First-principles data

[DFT-r2SCAN] vanadium dioxyfluoride (VO2F) in #1: cell volume per atom = 12 Å3/atom
[DFT-r2SCAN] HoIn3Te4 in #166: cell volume per atom = 32 Å3/atom
[DFT-HSE06] LiTbMo2O8 in I-4 (remark: 4f levels left out): calculated Eg (direct) = 4.63 eV
[r2SCAN+rVV10, averaged at 300 K] Na2SrSbH in I4/mcm: ⟨mh*⟩ = 0.37 mₑ
[DFT-HSE06] ThHgSbP in #156: magnetic moment per atom = 0.0 μB per atom
[isotropic Eliashberg theory in PBEsol] Hf2Nb5Ag in #123: superconducting Tc within the isotropic approximation to Eliashberg theory = 6.9 K
[DFT-r2SCAN] Ga8S9 in P-3m1 (remark: without LO-TO splitting): highest optical phonon frequency at Γ = 452 cm^-1
[DFT-r2SCAN] NaAlSi3O8 in #2: formation enthalpy = -3.0 eV atom⁻¹; vs experiment: formation enthalpy = -3927.7 kJ/mol (albite, 298 K)
[DFT-r2SCAN] NbIrB3 in #63: magnetic moment per atom = 0.0 μB per atom
[linear response in PBEsol] BaPdCd in #194: λ = 0.31
[DFT-r2SCAN] YNi2Ge2 in #139: solar absorptivity of a planar surface = 45 %, plasmonic quality factor −ε1/ε2 at 633 nm = 0.00, optical reflectivity at a wavelength of 633 nm = 40 %, visible light transmittance of a film 10 nm thick = 40 %, absolute reflectance anisotropy between polarizations at 633 nm = 14 points, imaginary part of the interband dielectric function averaged over 800–2500 nm = 23.0
[r2SCAN, of the electrons alone, at long wavelengths] GeBrCl in #62: birefringence = 0.340, refraction index = 2.172